Calculated properties

Within PBEsol, Ru₃Co in No. 25 (using the Ru₃Rh cell parameters) is found to have a theoretical electronic band gap of 0.00 eV.
Within rev-vdW-DF2, Pb2OSe in P-4m2 is found to have a formation energy from the elements of -0.44 eV/atom.